## amorphous InGaZnO₄ with a low mass density of 4.75 g cm⁻³, O atom (bonded to 2 In and 1 Ga; 3.03 Å from the defect) at an O vacancy (charge +2; the missing O was bonded to 3 In; nearest metals In at 2.3 Å, In at 2.5 Å, In at 2.7 Å, Ga at 3.2 Å and Ga at 3.6 Å)
LAK on r2SCAN geometries results
remark: such values missed their lab check; a learned potential made the glass
¹⁷O QCC (C_Q): 5.37 MHz

## gaseous TaI, name: tantalum monoiodide
ωB97M-V//ωB97X-D3(BJ) results
Ta 6s character of the excess-electron orbital in the relaxed anion: 79 %
Ta 5d character of the excess-electron orbital in the relaxed anion: 8 %
I 5p character of the excess-electron orbital in the relaxed anion: 5 %
weight of the relaxed anion's excess-electron orbital outside the span of the occupied free-atom shells: 7 %
rms radius of the anion orbital holding the extra electron after geometry relaxation: 2.3 angstrom

## formation of Al(N(CH₃)₂)* and H* from AlH(N(CH₃)₂)* on the RhAl(110) surface terminated by Al and Rh atoms
r2SCAN+rVV10//rev-vdW-DF2 results
remark: this method puts whole depositions too far uphill
reaction energy E_rxn, non-interacting separate adsorbates: -0.08 eV

## transition state in the aqueous cleavage of the Ge-Si bond of Ge(OSiH3)3-SiH3 (a cluster model of SiGe under its native oxide) by water, 3 further explicit waters, in pure water, direct path with no adduct; at this point: Ge-O forms, Ge-Si breaks and H transfer
ωB97M-V/SMD//B3LYP-D4 results
Wiberg bond index of the Ge–Si bond to the leaving group: 0.12
intrinsic atomic orbital partial charge on the central germanium atom: 1.74 e
IAO partial charge of the leaving silicon atom: -0.26 e
Wiberg bond index of the forming Ge–O bond: 0.73

## amorphous In-Zn-O with In:Zn = 1:2, In atom (neighbours O at 2.07, 2.12, 2.16, 2.27 and 2.30 Å; H at 2.06 Å; nearest metal Zn at 3.00 Å; 2.06 Å from the defect) at interstitial H (charge 0; as H on metal; nearest metals Zn at 1.7 Å, In at 2.1 Å, In at 2.5 Å, Zn at 2.9 Å and Zn at 3.0 Å)
LAK on r2SCAN geometries results
remark: a learned potential made the glass; the structure isn't a minimum in HSE06; this form is never the stable one in HSE06
site-projected s spin magnetisation (PAW sphere): -0.005 electrons
p contribution to the atom's net spin in its projector augmented-wave (PAW) sphere: -0.001 electrons
nd↑ − nd↓ in the atom's PAW sphere: 0.009 electrons

## gas-phase reaction Ru(CH2CHCH2)2(cod) → Ru(CH2CHCH2)(cod) + CH2CHCH2, cod: 1,5-cyclooctadiene
r2SCAN+rVV10//PBE0-D3(BJ) results
remark: not checked against measurements
molar enthalpy of reaction at 298 K: 228.5 kJ/mol

## hexagonal Pd₂Si in #189
DFT-r2SCAN results
remark: not checked against measurements; the crystal distorts easily, so it may depend on the cell; may depend on the cell's size
formation energy of an Si Frenkel pair (isolated vacancy and interstitial): 2.09 eV

## Ti-substituted wurtzite Al₀.₇₅Sc₀.₂₅N (cation-site fraction 12.5%) with compensating cation vacancies (cation-site fraction 4.17%), zero stress, single Al₂₈Sc₁₂Ti₆N₄₈ SQS, monodomain state
DFT-HSE06 results
remark: the same calculation in r2SCAN+rVV10 missed its lab check; uncertain, as one strain is very soft
piezoelectric coefficient d31: -16.2 pm/V
piezoelectric coefficient d15: -1.2 pm/V

## 3-atom W cluster on bare WC(0001), ending in W, putative global minimum, unreacted with the surface
RPBE results
remark: the same calculation in r2SCAN+rVV10 missed its lab check
Eb = [n E_adatom/slab − E_cluster/slab − (n − 1) E_slab]/n: 0.35 eV
detachment energy of one atom to an isolated adatom: 0.65 eV
energy per atom relative to the bulk metal: 1.65 eV
per-atom atomization energy of the supported cluster, to free atoms and the bare surface: 6.00 eV

## a-SiO₂ with an OH site density of 4.1 sites/nm², reaction O-H* + TiBr4 → O-TiBr3* + HBr, in-plane cell area 1.45 nm²
r2SCAN+rVV10 results
remark: this method missed its lab check on barriers; a higher saddle may lie on the way; a lower path may exist; one patch of a glass that a learned potential made; the slab has a lower form
transition-state energy relative to the separated reactants: -0.23 eV

## amorphous In-Zn-O with In:Zn = 1:3, O atom (of a hydroxyl; neighbours Zn at 2.03 Å (which has 4 O), Zn at 2.04 Å (4 O), Zn at 2.09 Å (4 O); H at 1.003 Å; 1.0 Å from the defect) at interstitial H (charge +1; as a hydroxyl; nearest metals Zn at 2.3 Å, Zn at 2.4 Å, Zn at 2.4 Å, Zn at 2.6 Å and Zn at 2.6 Å)
DFT-r2SCAN results
remark: such values missed their lab check; a learned potential made the glass
¹⁷O QCC (C_Q): -3.80 MHz
EFG tensor asymmetry: 0.42

## amorphous In-Ga-Zn oxide (In:Ga:Zn = 1:3:6), O atom (bonded to 1 Ga and 2 Zn; 2.60 Å from the defect) at interstitial H (charge -1; as H on metal; nearest metals Ga at 1.6 Å, Zn at 1.9 Å, Zn at 2.6 Å, Ga at 2.7 Å and Ga at 3.1 Å)
DFT-r2SCAN results
remark: such values missed their lab check; a learned potential made the glass; usually not the lowest form at this charge
¹⁷O QCC (C_Q): 3.10 MHz
EFG tensor asymmetry: 0.35

## orthorhombic RuTaSi in #46, DFT-r2SCAN optimised structure, c0 < a0 < b0
PBEsol + Boltzmann transport with a constant mean free path results
remark: not checked against measurements
three-axis average of the transverse orbital MR at a field-mean free path product of 100 T nm: 3.0 %
three-axis average of the transverse orbital MR at a field-mean free path product of 1000 T nm: 100 %
ordinary (orbital) longitudinal magnetoresistance averaged over three axes at a field–mean-free-path product of 100 T nm: 0.94 %
ordinary (orbital) longitudinal magnetoresistance averaged over three axes at a field–mean-free-path product of 1000 T nm: 19 %

## bare Mo(110), reaction pyrrole → C4H4N* + H* (by C-H scission), 1.12 nm² cell, gas at 10 Pa
transition-state theory on r2SCAN+rVV10 results
remark: this method missed its lab check on sticking probabilities; assumes that the H is carried off
log10(r_net / s⁻¹) per site at 150 °C, competing reactions neglected: 4.3
log10(r_net / s⁻¹) per site at 250 °C, competing reactions neglected: 4.4
log10(r_net / s⁻¹) per site at 350 °C, competing reactions neglected: 4.4
log10(r_net / s⁻¹) per site at 450 °C, competing reactions neglected: 4.4

## elementary step Al(CH₃CH(CH₂)CH₃)(Cp)* → Al(Cp)* + CH₃CH(CH₂)CH₃* on the Al/Ni termination of NiAl(110)
harmonic transition-state theory on optB88-vdW//rev-vdW-DF2 results
remark: the same calculation in rev-vdW-DF2 missed its lab check on barriers
log₁₀ of the forward rate constant kf (s⁻¹) at 200 °C: 8.0
log₁₀ of the forward rate constant kf (s⁻¹) at 300 °C: 8.7
log₁₀ of the forward rate constant kf (s⁻¹) at 400 °C: 9.3
log10 kb (s⁻¹ per site, unit coverages) at 300 °C: 9.1

## MgF2(110), reaction Mg* + 2 F* + 2 PMe3(g) → Mg vacancy + MgF2(PMe3)2(g) at a top Mg atom (originally bonded to 5 F), 1.58 nm² cell
ωB97M-V//r2SCAN+rVV10 results
remark: not checked against measurements
ΔE_overall per atom removed: 4.16 eV

## Hf₀.₅Zr₀.₅O₂:Ti (Pca2₁, Ti on 12.5% of cation sites), zero external stress, single Hf₁₄Zr₁₄Ti₄O₆₄ SQS cell, lowest-lying free (unconstrained) switching path found, 32-f.u. cell
r2SCAN+rVV10 results
remark: not checked against measurements; may be too low; the saddle is unconfirmed
energy barrier to polarisation reversal, ΔEb: 31.4 meV per formula unit

## TaN in P-6m2, free-standing 1.88 nm thick (0001) film, 13 atomic layers, both faces Ta-terminated, 300 K, current along [11-20]
PBEsol on rescaled r2SCAN geometries results
remark: not checked against measurements; functionals differ widely on its moments
ballistic conductance divided by width (Gb/W): 8.82 G₀/nm
specific ballistic conductance Gb/A: 0.366 ×10¹⁵ S/m²
per-area ballistic conductance ratio (G/A)/(G/A)_bulk: 7.89
σ/σ_bulk (same constant τ): 7.28

## beta-Si₃N₄, Ti_Si-Hᵢ complex, charge +1, C1 symmetry, local vibrational mode: the 3rd highest of 4, a bend or wag of H across its bond to N
RPBE at r2SCAN's lattice results
harmonic vibrational frequency: 1186 1/cm

## hexagonal BeO in #186, growth-type intrinsic stacking fault (I1) on (0001)
LDA on r2SCAN geometries results
electron potential-energy step across the fault, towards the cation face: -0.134 eV

## Si(100)-(2×1):Cl with one Cl on each dimer atom, etch step (*Si)GeCl3 + *Si-Cl → *Si-*Si + GeCl4(g), where the two that stay were already bonded before the step (GeCl4 leaving, with a neighbour's Cl; once the site has reacted with 2 Cl2; Ge in place of the reacting Si atom), 1.18 nm² slab cell
HSE06-D3(BJ)//r2SCAN+rVV10 with a ωB97M-V cluster correction results
remark: r2SCAN+rVV10 missed its lab check on desorption; includes the strain of a crowded layer
energy of reaction with the products at infinite separation: 0.17 eV

## tetragonal WSi₂ in #139, Ag in solid solution, chemical-potential range limited by precipitation of the pure elements or by vacancies forming spontaneously, without other compounds as competing phases
DFT-r2SCAN results
remark: not checked against measurements; may not be converged with the cell's size; this route is in doubt
activation energy for interstitial diffusion at equilibrium under W-rich conditions, referenced to the most stable site: 7.66 eV
activation energy for interstitial diffusion at equilibrium under Si-rich conditions, referenced to the most stable site: 7.19 eV

## Zn-substituted InAs (F-43m, 1.56% Zn occupancy on the In site, 2.8×10²⁰ cm⁻³), neutral dopants in a periodic supercell, lattice constants fixed at the undoped r2SCAN+rVV10 values, without SOC
TASK on r2SCAN geometries results
remark: not checked against measurements
distance of the Fermi level below the top of the valence band when as many holes are added to the undoped host's rigid bands: 0.119 eV
density of states at the Fermi energy for a rigid-band model of the pristine host with equal hole density: 3.6e+21 per eV per cm³

## a-HfO₂ with an OH site density of 6.7 sites/nm², reaction C2H5O* + H2O → EtOH + OH* at a full inhibitor layer of ethanol (bound by EtOH + OH* → C2H5O* + H2O; 5.9 per nm²), 10 Pa gas pressure, 1.19 nm² cell
transition-state theory on rev-vdW-DF2//r2SCAN+rVV10 results
remark: r2SCAN+rVV10 missed its lab check on layers' densities and losses; one patch of a glass that a learned potential made; the reference surface relaxed to a lower form
Arrhenius activation energy of the reaction from the adsorbed state at 250 °C: 0.61 eV
lg(k/s⁻¹) for the reaction starting from the adsorbed state, 250 °C: 7.1
log10(k_rev/s⁻¹) at 250 °C: 12.3
log10 γ (γ = reaction probability per collision) at 250 °C: -1.2